First-principles data

tungsten disilicide (I4/mmm, tetragonal), H bound to the Si vacancy, H next to 1 W and 4 Si by r2SCAN+rVV10 on rescaled r2SCAN geometries (remark: not checked against measurements) -> binding energy of interstitial hydrogen to the vacancy excluding ZPE (positive for attraction) 1.78 eV, energy released when the vacancy captures an interstitial H atom (positive if exothermic, with r²SCAN zero-point correction) 1.84 eV